Simulation summary

Task: estimate the MACE-MPA-0 (machine-learned potential) result for NbPdGe [P-62m].
Answer: bulk modulus 182 GPa

Task: estimate the r2SCAN+SOC result for cesium copper carbide (CsCuC2) [P4/mmm, No. 123].
Answer: electron effective mass 0.44 m_e

Task: estimate the DFT-r2SCAN result for silver cadmium gallium sulfide (AgCd2GaS4) [I-42m, No. 121] (remark: doubtful: two programs disagree under PBEsol).
Answer: lattice thermal conductivity along the c axis at 300 K 2.529 W/(m K)

Q: What does DFT-PBEsol give for Sn3Si2Ge [Imm2, No. 44] (biaxially strained by -1% in the (001) plane)?
A: The volume is 27.0 Å³/atom.

Q: What does rSCAN give for Zr3WO8 [P1] (remark: doubtful: it includes the strain energy of another functional's geometry)?
A: The formation energy is -3.25 eV/atom.

Task: estimate the DFT-r2SCAN result for WAlS4 [P21/c].
Answer: volume 18.4 Å³/atom

Q: What does DFT-r2SCAN give for the La-Ni-Pt-Zn compound La2NiPtZn [Cm, No. 8]?
A: The density of states within about 0.4 eV of the Fermi level is 0.723 states/eV per atom, the highest zone-centre vibration of the computed cell is 169.5 cm⁻¹ and the energy of mixing from La2Ni2Zn and La2Pt2Zn in the Immm structure is -8.758 meV/atom.

Q: What does HSE12s+SOC give for platinum germanide (PtGe2) [Fm-3m, No. 225]?
A: The density of states within about 0.2 eV of the Fermi level is 0.288 states/eV per atom and the mean Fermi velocity is 8.243 10⁵ m/s.

Q: What does DFT-PBEsol give for beryllium lead antimonide (BePbSb2) [I-42d, No. 122]?
A: The volume is 28.6 Å³/atom.

Task: estimate the evGW0@PBEsol result for GaAl4As4Sb [I-4m2, No. 119].
Answer: calculated smallest direct gap 1.611 eV

Q: What does rev-vdW-DF2 give for Hf2SiPTe2 [P-4m2, No. 115]?
A: The lowest optical phonon at the zone centre (negative if imaginary) is 61.51 cm⁻¹.

Q: What does PET-MAD-S 1.6 (machine-learned potential) give for Pb4Se3Te [C2/m, No. 12]?
A: The formation energy is -0.64 eV/atom.